compound, symmetry, functional, result
Ba2AlNpS6, Fm-3m, r2SCAN, interband contribution to ε2 at 0.5 eV 20; interband contribution to ε2 at 0.75 eV 3.7; interband contribution to ε2 at 1 eV 2.2; interband contribution to ε2 at 1.25 eV 4.2; interband contribution to ε2 at 1.5 eV 2.7; interband contribution to ε2 at 2 eV 3.1
WRu3, No. 187, r2SCAN, interband contribution to ε2 at 3 eV 25; interband contribution to ε2 at 5 eV 14
Ag5Al4, No. 2, r2SCAN, interband contribution to ε2 at 0.5 eV 52; interband contribution to ε2 at 0.75 eV 35; interband contribution to ε2 at 1 eV 33; interband contribution to ε2 at 1.25 eV 40; interband contribution to ε2 at 1.5 eV 46; interband contribution to ε2 at 2 eV 29
BaInGe, No. 194, r2SCAN, interband contribution to ε2 at 3 eV 12; interband contribution to ε2 at 5 eV 6.8